## tin disulfide, sheet, bilayer, 0° twist, S atop Sn
PBE+D3(BJ) results
VBM depth below vacuum: 6.73 eV

## ZrSnS2SeTe in P3m1, #156, 1:1 superlattice
optB88-vdW results
remark: doubtful: it includes the strain energy of another functional's geometry
formation energy per atom: -0.85 eV/atom

## ordered Si0.5Ge0.5 in Pmma, #51, 2:2 superlattice
Tersoff (force field) results
average volume per atom: 21.3 Å^3/atom

## GaAlO3 in Cm, #8
DFT-PBEsol results
mean nearest-neighbour (NN) distance of gallium for a coordination number of 4: 1.890 Å

## PbSnSTe in R3m, #160
PET-OMat-S (machine-learned potential) results
average volume per atom: 30.0 Å^3/atom

## BAlSbAs in Pm, #6, 1:1 superlattice
WC results
computed band gap: 0.00 eV

## ordered CdS0.5Se0.5 in C2/m, #12
PET-OMat-S (machine-learned potential) results
formation energy per atom: -0.49 eV/atom

## AlGaN2 in P3m1, 2 + 2 superlattice
HSE06@PBE results
computed band gap: 3.88 eV